DFT results

Calculations on Pd6CoAl2 (No. 69) with r²SCAN yield a largest local magnetic moment (spin contribution) of 2.153 μ_B.
Calculations on BaSrFe4O8 (P-31m) with GGA-PBEsol (remark: not the ground state) yield a largest local magnetic moment (spin contribution) of 3.878 μ_B.
With r²SCAN+D3(BJ), we obtain for CuSiO3 (Pmma) (remark: not the ground state) a largest local magnetic moment (spin contribution) of 0.695 μ_B.
With HSE, we obtain for OsSe2Br12 (No. 12) a largest local magnetic moment (spin contribution) of 1.436 μ_B.
With MVS, we obtain for Cs2NaVClF5 (I4mm) (spins ferromagnetic) a largest local magnetic moment (spin contribution) of 1.801 μ_B.
Calculations on HgCoC4N4Se4 (No. 82) with PBEsol+SOC yield a largest local magnetic moment (spin contribution) of 2.456 μ_B and a largest absolute orbital contribution to an atom's magnetic moment of 0.166 μ_B.
Calculations on MgV5O12 (No. 5) with r²SCAN+rVV10 yield a largest local magnetic moment (spin contribution) of 2.018 μ_B.
Calculations on Zn2CrS4 (No. 42) with DFT-LDA yield a largest local magnetic moment (spin contribution) of 1.982 μ_B.